First-principles data

CoSi2(111) surface reaction CoH(PF3)4* → Co(PF3)4* + H* (Si-terminated slab, 6.1 at./nm² of preadsorbed Si), 1.49 nm² of surface per periodic cell | rev-vdW-DF2 (remark: this method missed its lab check on clean surfaces' barriers; the barrier may be too low, as DFT didn't follow the whole path; the clean surface's cell may differ in width) | energy of the transition state less that on the clean surface, both relative to the gas: -0.58 eV
decomposition of surface-bound (CH3)3CNH2 to surface-bound (CH3)3CNH and H on Mo(110) with 2.9 coadsorbed (CH3)3CN per nm², 1.75 nm² of surface per periodic cell | r²SCAN+rVV10//rev-vdW-DF2 (remark: the same calculation in rev-vdW-DF2 missed its lab check on clean surfaces' barriers; the clean surface's cell may differ in width) | energy of the transition state less that on the clean surface, both relative to the gas: 1.11 eV
dissociation of adsorbed Rh(hfac)(CO)2 into adsorbed Rh(hfac)(CO) and adsorbed CO on Rh(211) carrying 4.5 preadsorbed Si atoms per nm², 1.78 nm² cell, hfac: hexafluoroacetylacetonate | optB88-vdW//rev-vdW-DF2 (remark: the same calculation in rev-vdW-DF2 missed its lab check on clean surfaces' barriers; DFT didn't follow the whole path; it binds differently on the clean surface) | energy of the transition state less that on the clean surface, both relative to the gas: 0.64 eV
dissociation of adsorbed HCHO into CH2* and O* on Ru(0001) bearing 1.3 2,3-dimethyl-1,3-butadiene per nm², 1.59 nm² cell, dmbd: 2,3-dimethylbutadiene | optB88-vdW//rev-vdW-DF2 (remark: the same calculation in rev-vdW-DF2 missed its lab check on clean surfaces' barriers; the clean surface's cell may differ in width) | energy of the transition state less that on the clean surface, both relative to the gas: -0.05 eV